First-principles data

DFT-HSE06 gives the point defect Au_Ge in α-germanium (at the measured lattice, charge -2, spin 1/2, about Cs symmetry, nucleus: Ge with 3 Ge at 2.43 to 2.46 Å and 1 Au at 2.45 Å, with the most spin) (remark: sensitive to the k-mesh; rough, as it's sensitive to the k-mesh; the isotropic part lacks core polarization) a principal ⁷³Ge hyperfine value (smallest in size) of -83.4 MHz, a principal ⁷³Ge hyperfine value (middle in size) of -84.1 MHz and a principal ⁷³Ge hyperfine value (largest in size) of -114 MHz.